Simulation summary

B<sub>6</sub>As [Cmcm]
functional: DFT (r2SCAN)
density ρ: 3.58 g/cm³
decomposition energy (negative if stable): 15 meV atom⁻¹
cohesive energy (E<sub>coh</sub>): 5.91 eV per atom
experimental value: B6As (boron carbide type, rhombohedral, R-3m): density = 3.583 g/cm³ (300 K, X-ray)

CdMn<sub>4</sub>O<sub>5</sub> [I-4]
functional: r2SCAN+U
atomic volume: 13.8 A^3/atom